Simulation summary

- In3Y2La (space group P4/mmm, #123): r2SCAN meta-GGA calculated band gap 0.00 eV
- Sc4Bi2AsTe (space group P2/m): r2SCAN+rVV10 Drude plasma frequency 3.36 eV, square root of the mean-square Fermi velocity 5.73 ×10⁵ m/s, resistivity–mean free path product (ρλ) 25.3 ×10⁻¹⁶ Ω m², minimum plasma frequency 3.24 eV, maximum plasma frequency 3.46 eV, best-axis ρλ 24.8 ×10⁻¹⁶ Ω m²
- Ca2Ni4InGe3 (space group P-4m2): r2SCAN meta-GGA unscreened free-carrier plasma energy ħω_p 4.60 eV, lowest unscreened intraband plasma energy over electric-field directions 3.78 eV, lowest bulk plasmon energy 13.99 eV, localised surface plasmon Q factor (−ε1/ε2) for 633 nm light 0.48, solar energy absorption of an opaque layer 36 %, fraction of daylight transmitted by a 10-nm-thick film 37 %
- GaLiRb2As2 (space group Ibam, #72): r2SCAN+rVV10 DOS-weighted average of E − E_VBM over occupied As 4s states -9.70 eV, As 4p orbital occupancy per atom 4.3, DOS-weighted average of E − E_VBM over occupied As 4p states -1.60 eV